DFT results

Calculations on Hf incorporated on the Ti sublattice in tetragonal perovskite BaTiO3 (1/8 substitution) with HSE06 yield an a-axis lattice constant of 3.986 angstrom, a unit-cell parameter c of 4.089 angstrom, an average nearest-neighbor distance at the 6-coordinate dopant site of 2.076 angstrom and a ΔV_atom/V_atom of 1.015 %.
Calculations on a neutral Sc interstitial in Sc7NiI12 (R-3) (40-atom host supercell, chemical potentials taken from the elemental phases) with PBEsol (remark: doubtful) yield an energy of formation of 0.7 eV.
Calculations on Pb4SnSe5 (Immm) with r2SCAN yield a volume of 29 Å^3/atom.
With rVV10, we obtain for a neutral S vacancy (site 1 of 2) in Hf3S5Te (P31m) (27-atom host supercell, chemical potentials taken from the elemental phases) an energy of formation of 4.0 eV.
Calculations on PtNi2CuAl4 (P4mm) with PBEsol yield a lowest optical phonon frequency at Γ (imaginary shown as negative) of 74.08 1/cm.
With r2SCAN, we obtain for a neutral Pd vacancy (site 1 of 4) in Fe2RhPd9 (P4/mmm) (48-atom host supercell) an average displacement of first-nearest-neighbor atoms away from the defect site of -0.043 angstrom and a largest host-atom relaxation distance of 0.060 angstrom.
Calculations on TiTaNbIr (F-43m) with r²SCAN+SOC yield a computed E_g of 0.0 eV.
With GAM, we obtain for Ti2TaRu4Al (R3m) a density of states N(E) averaged over approximately E_F ± 0.4 eV of 0.181 states/eV per atom.
With EAM (force field), we obtain for Zr3Fe2Cu (P4/mmm) (remark: without LO-TO splitting) an ω_max(Γ) of 234 1/cm.
Calculations on a two-dimensional crystal of HfZrS3Se (C2/m) (1L nanosheet) with r²SCAN+rVV10 yield a conduction band minimum below the vacuum level of 5.2 eV.
Calculations on a neutral S interstitial in Zn6S5Se (P1) (36-atom cell) with r2SCAN yield a largest host-atom relaxation distance of 1.221 angstrom.
Calculations on In incorporated on the Ag sublattice in chalcopyrite AgAlS2 (1/8 substitution) with HSE06 yield a computed energy gap between occupied and unoccupied states of 1.126 eV.
With PBEsol, we obtain for the (110) surface of CaPtPdIn (F-43m) (7.1 Å film) a WF of 3.5 eV.
With HISS, we obtain for the (11-20) surface of RuCoNi2 (P-6m2) (6.4 Å film) (remark: doubtful: the run may have ended in a false, metastable or unconverged electronic or spin state) a magnetization M of 1.3 μB/atom.
Calculations on ordered ZnTe0.75Se0.25 (R-3m) with rVV10 yield an electron band mass of 0.13 m_e.
Calculations on Ba2SiO2S2 (P2_1/m) with HSE06 yield a minimum distance between any two atoms of 1.624 angstrom.